{"compound": "Ge(111)–Cl (one Cl per surface Ge) after uptake of 2.4 O per nm²", "system": "removal of one surface atom as GeO(g), 1.25 nm² supercell", "method": "rev-vdW-DF2//r2SCAN+rVV10", "remark": "not checked against measurements; a rebuilt layer, which a real surface needn't reach; an upper bound", "E_rem, lowest value among the sites found, any ligands sourced from the surface [eV]": 1.75}